Computed values

We ran HSE06 on Ba2Ag2Te2Se [C2/m] and found that its computed smallest direct gap is 2.012 eV.
We ran HISS+SOC on cubic PdPt3In4 [Im-3m, #229] and found that its volume is 17 Å³/atom.